First-principles data

Ca2Au4ZnSi3 in P-4m2, No. 115 was studied in r2SCAN meta-GGA, where its 400–700 nm absorption cross section per volume of a sphere in water in the small-particle limit equals 23 μm²/μm³ and its 700–1350 nm absorption cross section per volume of a sphere in water in the small-particle limit equals 6.8 μm²/μm³.

VWB2 in Pmc2_1, No. 26 was studied in r2SCAN meta-GGA, where its C44 equals 199 GPa, its C55 equals 288 GPa and its C66 equals 232 GPa.

Within r2SCAN+rVV10, CuMg5Cl12 in C2/m, No. 12 is found to have an effective mass of electrons of 23.00 m0.

TaNi8 in I4/mmm, No. 139 was studied in r2SCAN meta-GGA, where its shear modulus equals 95.6 GPa, its elastic modulus (E) equals 252 GPa, its Poisson ratio equals 0.32, its density equals 10.8 g cm⁻³, its bulk modulus equals 228 GPa and its universal anisotropy index A^U equals 0.95.

Hf2Pd3 in C2/m, No. 12 was studied in r2SCAN meta-GGA, where its ρλ figure of merit along the worst transport axis equals 22.3 ×10⁻¹⁶ Ω m².

SrHgI2 in R-3m was studied in r2SCAN+SOC, where its VB spin splitting equals 0.00 meV, its VB spin-splitting coefficient α equals 0.00 eV Å, its CB spin splitting equals 0.00 meV and its SOC-induced spin-splitting parameter α (conduction band) equals 0.00 eV Å.

FeGe2O4 in P4_122, No. 91 was studied in r2SCAN+U shifted to the HSE06 gap, where its refractive index perpendicular to the c axis at 589 nm equals 2.42 and its index of refraction for c-polarized light (589 nm) equals 2.36.

Within r2SCAN+rVV10, C5H9Al3FN2O12P3 in P-1 is found to have a conduction-band density-of-states effective mass of 8.9 m0, an effective density of states in the conduction band at 300 K of 6.7e+20 per cm³, a spacing of the two lowest CBs of 0.20 eV, a valence-band density-of-states effective mass of 19 m0, a 300 K effective density of valence-band states N_V of 2.1e+21 per cm³ and an energy separation ΔE to the next valence band of 0.20 eV.

Sc3MgPd2 in P4/mmm, No. 123 was studied in r2SCAN meta-GGA, where its CIE 1976 lightness equals 75, its a* value equals 1, its b* value equals 16 and its C* equals 16.

Ba4P in Fdd2, No. 43 was studied in r2SCAN+rVV10, where its mean atoms-in-molecules (AIM) basin volume for Ba equals 55.6 Å3 and its mean atoms-in-molecules (AIM) basin volume for P equals 46.0 Å3.

Within r2SCAN+U, HfV2O6 in C2/m, No. 12 is found to have a largest on-site spin moment (sphere-integrated) of 0.73 μ_B.

KNpN2 in C2/m, No. 12 was studied in r2SCAN meta-GGA, where its zz component of the K electric-field-gradient tensor in its principal axis system equals -4.17 ×10²¹ V/m², its asymmetry parameter of the electric field gradient at K equals 0.41, its absolute value of the nuclear quadrupole coupling constant of potassium equals 6.09 MHz, its highest nuclear quadrupole resonance frequency of potassium equals 3.13 MHz, its zz component of the N electric-field-gradient tensor in its principal axis system equals -0.69 ×10²¹ V/m² and its asymmetry parameter of the electric field gradient at N equals 0.57.